First-principles data

Task: estimate the HSE06-D3(BJ)//r2SCAN+rVV10 result for the reaction OH* + H2S → SH* + H2O (surface group's replacement) on hydroxylated wurtzite ZnO(0001) with 5.6 bridging OH/nm² (surface supercell of 1.08 nm²) (remark: not checked against measurements; the polar slab has an unscreened field).
Answer: pre-reaction adsorption energy, negative when bound -0.43 eV and overall reaction energy at the best site found, separated reactants to separated products -0.84 eV